Simulation summary

The point defect N_O (site 1 of 5) in In2GeSiO7 (#8) (1 in 21) was studied in DFT-r2SCAN, where its length of lattice vector a equals 6.704 Å, its unit-cell edge length b equals 8.752 Å, its cell length c equals 4.842 Å, its average distance from the dopant site to its nearest neighbor equals 1.822 Å and its relative change in volume per atom equals 0.837 %.
Within DFT-PBE, the point defect Hf_Nb (site 2 of 2) in TaNb3N4 (#187) (1 in 12) is found to have a length of lattice vector a of 2.965 Å, a cell length c of 11.55 Å, a doped-site bond distance d_avg, averaged over the 6 nearest neighbours of 2.262 Å and a relative change in volume per atom of 0.510 %.
NbSSe (#164) was studied in PBE+D3(BJ), where its length of lattice vector a equals 3.367 Å, its cell length c equals 12.20 Å, its crystal density equals 5.656 g/cm^3, its mean distance to the closest neighbouring atom equals 2.505 Å and its average interlayer spacing equals 6.098 Å.
The point defect Fe_Co in Co2NiSi6 (#164) (25% Fe) was studied in DFT-PBE, where its length of lattice vector a equals 3.796 Å, its cell length c equals 9.349 Å, its doped-site bond distance d_avg, averaged over the 8 nearest neighbours equals 2.320 Å and its relative change in volume per atom equals 0.273 %.
PbCaTi2O6 (#25) was studied in DFT-PBEsol, where its length of lattice vector a equals 3.763 Å, its unit-cell edge length b equals 7.597 Å and its cell length c equals 4.394 Å.
Pb substituting for Au in AuCuO (Cmme) (1 in 8) was studied in DFT (LDA) (remark: doubtful), where its length of lattice vector a equals 5.829 Å, its unit-cell edge length b equals 7.207 Å and its relative change in volume per atom equals 2.937 %.
InGa3P3As (#156) was studied in DFT-PBE, where its length of lattice vector a equals 4.003 Å and its cell length c equals 13.22 Å.
CaMgAsBr (#25) was studied in DFT-PBE, where its length of lattice vector a equals 4.586 Å, its unit-cell edge length b equals 4.758 Å and its cell length c equals 6.141 Å.
The point defect Pb_Ge in MoGeSi (#107) (1 in 9) was studied in DFT-PBE, where its length of lattice vector a equals 3.301 Å, its cell length c equals 8.190 Å, its doped-site bond distance d_avg, averaged over the 10 nearest neighbours equals 2.790 Å and its relative change in volume per atom equals 2.753 %.
Within DFT-PBE, TiCrH (Amm2) is found to have a length of lattice vector a of 4.051 Å, a unit-cell edge length b of 3.212 Å, a cell length c of 4.661 Å, a crystal density of 5.523 g/cm^3, a mean distance to the closest neighbouring atom of 1.847 Å and a minimum interatomic distance of 1.716 Å.
Within DFT-PBEsol, the point defect Nb_Mo in KMo3S3 (#176) (1 in 12) is found to have a length of lattice vector a of 8.751 Å, a cell length c of 4.400 Å, a doped-site bond distance d_avg, averaged over the 10 nearest neighbours of 2.647 Å and a relative change in volume per atom of 0.453 %.
Within DFT-PBEsol, C substituting for N in InBNSb (R3m) (1 in 7) is found to have a length of lattice vector a of 3.608 Å, a cell length c of 18.19 Å, an average distance from the dopant site to its nearest neighbor of 1.564 Å and a relative change in volume per atom of 0.068 %.
Within DFT-r2SCAN, the point defect N_Ge (next to 3 Ge and 1 Si) in Ge7Si5 (#146) (14.3% N) is found to have a length of lattice vector a of 6.591 Å, a cell length c of 18.71 Å, a doped-site bond distance d_avg, averaged over the 4 nearest neighbours of 2.069 Å and a relative change in volume per atom of -9.266 %.
WMoPt2 (#25) was studied in DFT-PBEsol, where its length of lattice vector a equals 2.725 Å, its unit-cell edge length b equals 4.462 Å and its cell length c equals 4.922 Å.
Within DFT-PBEsol, Ru substituting for Co in Fe7Co (Im-3m) (1 in 4) is found to have a length of lattice vector a of 5.610 Å, a doped-site bond distance d_avg, averaged over the 8 nearest neighbours of 2.465 Å and a relative change in volume per atom of 0.943 %.
Cd5HgS6 (P3m1) was studied in DFT-r2SCAN, where its length of lattice vector a equals 4.174 Å and its cell length c equals 20.36 Å.